a shorted capacitor of polar (Pca21) ZrO2 (001) between Mo(110) electrodes, 8 cation planes thick, bcc Mo strained to fit the film, abrupt single-domain model, polarization counted from cubic fluorite, with 1/2 O added for each outermost cation at its top interface, polarized toward the top interface, planes counted from the interface that the polarization points away from
functional: r²SCAN+rVV10
remark: not checked against measurements
cation–anion polar displacement along the film normal in cation plane 8: 0.28 Å

W(110)/w-AlN(0001)/W(110) capacitor in short circuit, 8 cation planes thick, bcc W strained to fit the film, abrupt single-domain model, polarized from bottom to top, with one N vacancy in the layer of cation plane 3 from the bottom, one per 42 Å², neutral cell, planes counted from the interface that the polarization points away from
functional: r²SCAN+rVV10
remark: not checked against measurements
cation–anion polar displacement along the film normal in cation plane 8: 0.66 Å